Calculated properties

At the r2SCAN+rVV10 level, orthorhombic InLaSrS4 [Pnma, No. 62] shows an E_form of -1.89 eV per atom.

According to DFT (r2SCAN), NdPt3Be2 [Cmmm] has a cell volume per atom of 16.0 Å³/atom.

According to DFT (r2SCAN), CuBe3AlO5 [R3m] has an electronic dielectric permittivity εel (r2SCAN meta-GGA) of 4.19.

At the PBEsol against the same mixture relaxed again level, orthorhombic Re3CrN2 [Amm2, No. 38] (compare: mixture) shows a formation energy with respect to competing phases (PBEsol) of -22 meV atom⁻¹.